| formula | system | theory | remark | result |
|---|---|---|---|---|
| CH3/Si(111) at full coverage, one CH3 per surface Si atom | one impact of a neutral 25 eV Ar atom, normal incidence, aimed 0.1 Å from the highest Si atom, on a line passing 0.96 Å from H 2.3 Å above the top and 0.99 Å from H 2.3 Å above the top, slab at 0 K, at the moment of greatest force on the projectile | r2SCAN molecular dynamics | one trajectory, not a mean | force on the projectile 19.6 eV/Å; distance from the projectile to the nearest C atom 1.73 Å; depth of the projectile (below the host's highest atom, negative above it) -3.40 Å; kinetic energy of the projectile 13.17 eV |
| Mo(110) + 0.5 ML O (3-fold hollow, 2×1) | one impact of a neutral 50 eV Ar atom, incident at 75° from the normal, on a line that passes 1.74 Å from O 1.1 Å above the top and 1.92 Å from O 1.1 Å above the top, slab at 0 K, at the moment of the greatest force on the projectile | r2SCAN molecular dynamics | one trajectory, not a mean | force on the projectile 18.0 eV/Å; distance from the projectile to the nearest O atom 1.66 Å; depth of the projectile (below the host's highest atom, negative above it) -2.41 Å; kinetic energy of the projectile 38.71 eV |
| hydroxylated (-111) surface of monoclinic HfO2, with 2.3 terminal and 2.3 bridging OH per nm², after 4.6 OH per nm² have been exchanged for Cl | one impact of a neutral 25 eV Ar atom, θ = 0°, impact point 0.1 Å from the uppermost Hf atom, impact parameter 1.97 Å to an Cl at +1.2 Å and 0.10 Å to an Hf at −0.3 Å relative to the top, T_s = 0 K, at the instant of maximum projectile force | r2SCAN molecular dynamics | one trajectory, not a mean | force on the projectile 62.1 eV/Å; distance from the projectile to the nearest Hf atom 1.61 Å; depth of the projectile (below the host's highest atom, negative above it) -1.24 Å |
| amorphous SiO2 slab bearing 1.4 free OH groups per square nanometer | one impact of a neutral 5 eV Cl atom, incident along the normal, aimed at a point 0.1 Å from the highest Si atom, on a line that passes 1.28 Å from O at the top and 1.96 Å from H 0.1 Å above the top, slab at 0 K, at the moment of the greatest force on the projectile | r2SCAN molecular dynamics | one trajectory, not a mean; a learned potential made the glass | force on the projectile 8.2 eV/Å; distance from the projectile to the nearest Si atom 1.91 Å; depth of the projectile (below the host's highest atom, negative above it) -0.90 Å |